Compound & Case & Method & Remark & In 3d core-level binding energy shift relative to the In average in the defect-free film [eV] \\
\hline
indium zinc oxide (amorphous, 2 In per 1 Zn) & In atom (neighbours O at 2.06, 2.12, 2.16, 2.29 and 2.38 Å; H at 1.87 Å; nearest metal In at 3.23 Å; 1.87 Å from the defect) at an O vacancy holding one H (charge +1; as H on metal; the missing O was bonded to 4 In; nearest metals In at 1.9 Å, In at 2.1 Å, In at 2.4 Å, In at 2.6 Å and In at 3.3 Å) & r²SCAN ΔSCF & not checked against measurements; a learned potential made the glass; without the cell's charged background, about 0.2 eV higher per unit of positive charge & -0.38 \\
indium gallium oxide (amorphous, 1 In per 1 Ga) & In atom (with a share of the trapped electrons; neighbours O at 2.24, 2.25, 2.29, 2.31 and 2.61 Å; nearest metal Ga at 3.15 Å; 1.74 Å from the defect) at an O vacancy (charge 0; the missing O was bonded to 3 In and 1 Ga; nearest metals In at 1.7 Å, In at 2.0 Å, In at 2.4 Å, Ga at 2.4 Å and Ga at 3.4 Å) & r²SCAN ΔSCF & not checked against measurements; a learned potential made the glass & -0.62 \\